Calculated properties

* ZrSe2I2, Hf_Zr center in a sheet, doped with 25% hafnium: TASK ionization potential 6.08 eV
* HgNaRb2F6 (space group I4/m, tetragonal): HSE06 computed band gap 0.00 eV